Calculated properties

Task: estimate the Boltzmann equation in the hybrid HSE06 result for orthorhombic MgFeF$_4$ in Cmmm (temperature: 300).
Answer: mean width of the phonons, as a share of their frequency, at 300 K by the Boltzmann equation in HSE06 2.43 % and share of the lattice thermal conductivity that is tunnelling between modes at 300 K by the Boltzmann equation in HSE06 4.85 %